{"compound": "Pt4SeS7", "system": "2D form, in-plane εxx = εyy = +1%", "method": "DFT (r2SCAN)", "remark": "doubtful", "E_vac − E_VBM [eV]": 6.59}
{"compound": "HfZrS2Se2", "system": "2D form", "method": "HSE06@PBE", "E_vac − E_VBM [eV]": 6.31}
{"compound": "copper(II) fluoride (CuF2)", "system": "2D form", "method": "rSCAN", "E_vac − E_VBM [eV]": 8.00}
{"compound": "germanium selenide (GeSe)", "system": "2D form, uniaxial Δa/a0 = +3%, with a the shortest lattice vector", "method": "DFT (LDA)", "E_vac − E_VBM [eV]": 4.47}
{"compound": "ZrSnS4", "system": "sheet", "method": "DFT-PBE", "E_vac − E_VBM [eV]": 6.53}
{"compound": "Sb2SeTe2", "system": "sheet, -1.5% biaxial strain in its plane", "method": "DFT (LDA)", "remark": "doubtful", "E_vac − E_VBM [eV]": 5.44}
{"compound": "Zr2Se3S", "system": "2D form, in-plane εxx = εyy = +3%", "method": "MS2", "remark": "doubtful", "E_vac − E_VBM [eV]": 6.29}
{"compound": "Bi5SbSeTe8", "system": "sheet, -2% biaxial strain in its plane", "method": "MS2", "E_vac − E_VBM [eV]": 5.14}
{"compound": "BiSbSe2Te", "system": "sheet, +3% biaxial strain in its plane", "method": "HSE06@PBE", "E_vac − E_VBM [eV]": 6.16}
{"compound": "molybdenum disulfide (MoS2)", "system": "2D form", "method": "DFT-PBE", "E_vac − E_VBM [eV]": 5.85}
{"compound": "CoOCl", "system": "2D form", "method": "PBE+U", "E_vac − E_VBM [eV]": 6.61}
{"compound": "boron arsenide (BAs)", "system": "2D form", "method": "DFT (LDA)", "E_vac − E_VBM [eV]": 5.10}